Simulation summary

Formula  Space group  Case  Theory  Remark  Result
orthorhombic Al8CaMn4  Immm, No. 71  neutral aluminum vacancy defect (14-fold site), 26-atom cell, chemical potentials of the pure elements  r2SCAN meta-GGA  doubtful: the cells may be in different spin or electronic states, so their differences needn't come from the stated change  energy of formation -0.08 eV
VCoPtPd  I-4m2  -  PBEsol+SOC  doubtful  electronic density of states near the Fermi level (within about 0.2 eV) 1.004 states/eV per atom; largest on-site spin moment 1.027 μB; maximum magnitude of the site-projected orbital moment 0.041 μB
cubic CoMnRuV(110) surface  F-43m, No. 216  6.2 Å thin film  r2SCAN+rVV10  doubtful  γ_surf 2.82 J/m^2
orthorhombic ordered Ga0.75Al0.25P0.75As0.25  Pmm2, No. 25  neutral aluminum vacancy defect (next to 2 As and 2 P), 32-atom cell, chemical potentials of the pure elements  HSE06 hybrid DFT  doubtful: it includes the strain energy of another functional's geometry  energy of formation 5.18 eV
Ag2ZnAsS4  I-4  neutral Ag vacancy (site 1 of 2), 32-atom cell, from the pure elements  DFT (PBEsol)  -  energy of formation 0.28 eV
rhombohedral Ir3RhY2  R-3m, No. 166  neutral antisite yttrium on the rhodium sublattice, 24-atom cell, chemical potentials of the pure elements  r2SCAN meta-GGA  -  energy of formation 2.15 eV
YInAlN3  P21  neutral Al vacancy, 36-atom cell, from the pure elements  r2SCAN meta-GGA  -  energy of formation 9.57 eV
SrLaAgSeTe2  Cmcm  Cl substituting for Se, 1 in 6  HSE06 hybrid DFT  -  calculated largest Eg near the Fermi energy 1.535 eV; calculated highest occupied to lowest unoccupied eigenvalue gap 0.000 eV
hexagonal Bi2Ge3O9  P6_3/m, No. 176  boron replacing germanium, sublattice concentration 1/6  DD-r2SCANH  -  calculated highest occupied to lowest unoccupied eigenvalue gap 3.576 eV; net spin magnetic moment per cell 1 μB; largest on-site spin moment 0.410 μB
orthorhombic As2CoLaNi  Cmme, No. 67  phosphorus replacing arsenic (4-fold site), sublattice concentration 1/12  HSE06 hybrid DFT  -  electronic density of states near the Fermi level (within about 0.4 eV) 0.342 states/eV per atom
Ru3OsTe4Se4  C2/m  -  HSE06 hybrid DFT  -  calculated bandgap 0.56 eV
GaAl4P4As  Imm2  (010) surface, 9.7 Å film  HSE06 hybrid DFT  -  average nearest-neighbour interatomic distance 2.348 Å; film thickness (nucleus to nucleus) 8.155 Å; closest atom–atom distance 2.319 Å